Calculated properties

formula  symmetry  method  result
RbKTcBr6  P-31c, trigonal  r²SCAN+rVV10  avg. spin mag. moment per Tc (own + induced) 3 μ_B
BiMnTeO6  P2_1/c, monoclinic  r²SCAN+U  mean Bader effective charge QB of Bi 2.12 e; mean Bader effective charge QB of Mn 1.85 e; mean Bader effective charge QB of Te 3.42 e; mean Bader effective charge QB of O -1.23 e
MgMnPt2  P4/mmm, tetragonal  r²SCAN  plasma frequency ωp 5.22 eV; rms Fermi velocity ⟨v_F²⟩^(1/2) 7.90 ×10⁵ m/s; ρλ 15.1 ×10⁻¹⁶ Ω m²; minimum plasma frequency 4.66 eV; Drude plasma energy (maximum over directions) 6.19 eV; product of bulk resistivity and mean free path (ρ0λ) along the optimal axis 10.9 ×10⁻¹⁶ Ω m²
C22H14N8O14  P-1, triclinic  HSE  computed band gap Eg 2.8 eV
LaPuCd2As2O2  P4mm, tetragonal  r²SCAN  conduction-band effective mass 35.00 mₑ
TiV2Pd9  P4/mmm, tetragonal  r²SCAN  plasma frequency ωp 2.48 eV; rms Fermi velocity ⟨v_F²⟩^(1/2) 2.53 ×10⁵ m/s; ρλ 23.3 ×10⁻¹⁶ Ω m²; minimum plasma frequency 1.69 eV; Drude plasma energy (maximum over directions) 2.79 eV; product of bulk resistivity and mean free path (ρ0λ) along the optimal axis 18.2 ×10⁻¹⁶ Ω m²
Ba3Ta6Si4O26  P-62m, hexagonal  GW (G0W0@r²SCAN)  computed smallest direct band-gap energy Eg,dir 5.20 eV; quasiparticle weight at the valence band maximum 0.76; quasi-particle pole strength at the conduction band bottom 0.81; computed fundamental gap including spin–orbit effects 5.17 eV; computed min. direct gap (incl. SOC) 5.17 eV
Ca2TiVO6  P2_1/m, monoclinic  r²SCAN+U  band gap pressure coefficient -8.6 meV/GPa; computed ∂Eg/∂(ln V) 1.64 eV; computed slope of the minimum direct gap vs. ln(V/V0) 1.92 eV; fractional change in magnetic moment per fractional change in volume 0.53; B 190 GPa